DFT results

Compound, Space group, Case, Theory, Remark, Result, measured
Nb2CAs MAX phase, -, (0001) in-plane biaxial strain of +0.75%, LDA (VWN), -, D(E) averaged from about 0.2 eV below to about 0.2 eV above E_F 0.342 states/eV per atom, -
Al4 Co1 Ni2 Pt1, No. 123, -, DFT-r2SCAN, -, D(E) averaged from about 0.2 eV below to about 0.2 eV above E_F 0.441 states/eV per atom, -
Ir3Si, Pm-3m, on the lattice of Ni3Si, DFT (LDA), -, D(E) averaged from about 0.2 eV below to about 0.2 eV above E_F 0.687 states/eV per atom, -
rock salt YSe, -, P = 4 GPa, DFT-PBEsol, -, D(E) averaged from about 0.2 eV below to about 0.2 eV above E_F 0.468 states/eV per atom; average band velocity magnitude at E_F 8.894 10⁵ m/s, -
PdFe, Pm-3m, -, DFT-PBE, not the ground state, D(E) averaged from about 0.2 eV below to about 0.2 eV above E_F 1.459 states/eV per atom; spin polarisation of the electronic states near the Fermi level -84.04 %; highest spin moment of any atom 3.154 μB, "PdFe (CuAuI type, P4/mmm): ordered moment 2.85 μB (for Fe)"
ordered Hf0.5Ti0.5Te2, No. 65, -, DFT (LDA), -, D(E) averaged from about 0.2 eV below to about 0.2 eV above E_F 0.321 states/eV per atom, -
CoNiCuAl3, P4mm, -, DFT-PBEsol, -, D(E) averaged from about 0.2 eV below to about 0.2 eV above E_F 0.328 states/eV per atom; spin polarisation of the electronic states near the Fermi level 16.12 %; highest spin moment of any atom 0.387 μB, -
LaH2, Fm-3m, on the lattice of LuH2, MS2, -, D(E) averaged from about 0.2 eV below to about 0.2 eV above E_F 0.217 states/eV per atom; average band velocity magnitude at E_F 7.219 10⁵ m/s, -